r2SCAN meta-GGA run on Sc₆Pd₅Zn [Cmmm, No. 65] finished: average volume per atom = 18 A^3/atom
r²SCAN+rVV10 run on Ba2Se3S [P1] finished: average volume per atom = 32 A^3/atom
r2SCAN meta-GGA run on CaScMg₆ [P4/mmm, No. 123] finished: average volume per atom = 25 A^3/atom
r²SCAN+rVV10 run on Eu₁₁Cd₆Sb₁₂ [C2/m, No. 12] finished: average volume per atom = 30 A^3/atom